Computed values

2H-AlN, oxygen-for-nitrogen substitution, defect charge -1, Cs point symmetry / PBEsol at r2SCAN's lattice / length of the shortest O–Al bond at the defect center 1.758 Å